Task: estimate the LDA result for VHfN₂ in #123 (remark: doubtful: it includes the strain energy of another functional's geometry).
Answer: energy of formation -1.96 eV/atom

Task: estimate the PET-MAD-S 1.6+D3(BJ) (machine-learned potential) result for WGa₃Sc₃O₁₂ in #146.
Answer: bulk modulus 164 GPa

Q: What does MACE-MPA-0 (machine-learned potential) give for Al₄PSbAs₂ in #82 (biaxially strained by +0.8% in the (110) plane)?
A: The energy relative to the unstrained cell is 1.353 meV/atom and the mean in-plane stress, positive in tension is 1.124 GPa.

Q: What does SevenNet-0 (machine-learned potential) give for HgLi₂SiTe₄ in #121?
A: The elastic constant C44 is 9.59 GPa, the Poisson's ratio (Hill average) is 0.340, the longitudinal speed of sound in a polycrystal is 2.680 km/s, the transverse speed of sound in a polycrystal is 1.321 km/s and the elastic Debye temperature is 140.6 K.

Q: What does LDA give for Ti₂PbSrO₆ in #123 (-3% biaxial strain in (001), no Poisson relaxation) (remark: doubtful)?
A: The mean electron mass is 0.57 m_e.

Task: estimate the r2SCAN result for MoWO₆ in #123 (10 GPa).
Answer: theoretical smallest direct gap 0.570 eV

Task: estimate the AM05 result for TiHf₃Si₄ in #65.
Answer: energy of formation -0.56 eV/atom

Q: What does SevenNet-l3i5+D3(BJ) (machine-learned potential) give for GaInS₃ in #161?
A: The bulk modulus is 70 GPa.